Simulation summary

Formula, Space group, Case, Functional, Remark, Result
orthorhombic Co2IrAl, No. 71, -, PET-OMat-S (machine-learned potential), without LO-TO splitting, ω_max(Γ) 370 cm⁻¹
MgZn2Te3, P3m1, -, PBEsol, -, cell volume per atom 30 Å³/atom
orthorhombic NaZnHCl2, No. 47, under 10 GPa pressure, LDA, -, conduction-band effective mass 0.66 m_e
rhombohedral Zr2PtNiSn2, No. 160, uniaxial [1-100] strain of +3%, PBE, -, lattice parameter c 21.63 Å; crystallographic density Dx 8.874 g/cc; average nearest-neighbour interatomic distance 2.678 Å; smallest first-neighbour distance of nickel 2.638 Å; distance from nickel to the furthest atom in its first coordination sphere 2.784 Å; average lateral strain -0.798 %
orthorhombic WTiO4, No. 65, uniaxial [100] strain of -1%, PET-OMAD-S (machine-learned potential), -, elastic strain energy 1.599 meV per atom; tension-positive uniaxial stress -4.751 GPa
orthorhombic Mg3PAs, No. 25, "ε_biax = +3% in the (001) plane, all other strains zero", PBEsol, without LO-TO splitting, ω_max(Γ) 350 cm⁻¹
tetragonal ordered PbZr0.5Ti0.5O3, No. 99, +2.4% (001) biaxial strain, PBEsol, -, hole eff. mass (directional harmonic avg.) 0.552 m_e
orthorhombic GaBAsSb, No. 25, -, revPBE, -, calculated Eg 0.0 eV